{"compound": "TiAlCu2", "space_group": "P4mm", "system": "on the lattice of TiCoCu2", "method": "PBEsol", "resistivity–mean free path product in the basal plane [10⁻¹⁶ Ω m²]": 10.34, "c-axis resistivity–mean free path product [10⁻¹⁶ Ω m²]": 15.07}
{"compound": "TiSiC2", "space_group": "P-4m2", "system": "-2% biaxial strain in the (110) plane", "method": "PBEsol on HSE06 bands with spin–orbit coupling", "remark": "doubtful", "p-type carrier mobility at room temperature (orientational average) [cm2/V·s]": 127.3, "mean in-plane hole mobility at room temperature (plane of strain) [cm2/V·s]": 132.7, "300 K hole mobility in the direction normal to the strained plane [cm2/V·s]": 116.5}
{"compound": "zincblende indium phosphide", "method": "HSE06", "calculated band gap Eg [eV]": 1.33, "experiment": "band gap 1.29 eV (zincblende, 300 K)"}
{"compound": "rhombohedral C2 Ti1 V1", "space_group": "R-3m", "method": "r²SCAN", "density of states N(E) averaged over approximately EF ± 0.2 eV [states/eV per atom]": 0.408, "mean carrier speed at the Fermi energy [10⁵ m/s]": 4.273}